First-principles data

monoclinic ZrO2 in P21/c, Ge on Zr's site next to Si on Zr's site, charge +1, spin 1/2, about C1 symmetry, nucleus: Zr with 7 O at 2.04 to 2.29 Å, 2.19 Å from the atom with the most spin
functional: DD-PBE0 on HSE06 geometries
remark: the isotropic part lacks core polarization
axial ⁹¹Zr hyperfine coupling b (A∥ = a + 2b): -0.96 MHz

diamond-cubic Ge in No. 227, W_{Ge} center, at the measured lattice, charge 0, spin 1, about Td symmetry, nucleus: Ge with 3 Ge at 2.45 Å and 1 W at 2.48 Å, 2.48 Å from the atom with the most spin, mean of 4 alike
functional: HSE06
net spin on the atom (in its Voronoi cell): 0.003 electrons
net s spin on the atom (in its PAW sphere): -0.010 electrons
net p spin on the atom (in its PAW sphere): -0.037 electrons
net d spin on the atom (in its PAW sphere): 0.014 electrons